Compound; Case; Functional; Remark; Result
reaction SiH2SiH2* → 2 SiH2* on Mo/Si-terminated tetragonal MoSi2(110); -; rev-vdW-DF2; not checked against measurements; ΔE of reaction with adsorbates at infinite separation -0.23 eV
AlN (wurtzite), B content 8.33% and Lu content 8.33% of cation sites; stress-free, one quasi-random Al40B4Lu4N48 cell; GGA-PBEsol; not checked against measurements; "a-axis lattice constant 3.126 angstrom; c lattice parameter 4.952 angstrom"
removal of OH from gaseous TeO(OH) to leave TeO; -; B2GP-PLYP-D3(BJ)//ωB97X-D3(BJ); not checked against measurements; D_0 2.65 eV
tetragonal GeO₂; substitutional antimony impurity at the germanium site, charge +1, atom: O with 2 Ge at 1.89 Å and 1 Sb at 1.96 Å, 2.0 Å from the defect; r2SCAN ΔSCF; such values missed their lab check; "O 1s XPS chemical shift relative to the defect-free host 0.76 eV; initial-state contribution to the O 1s core-level shift relative to the perfect crystal 0.76 eV; final-state contribution to the O 1s core-level shift relative to the perfect crystal 0.00 eV"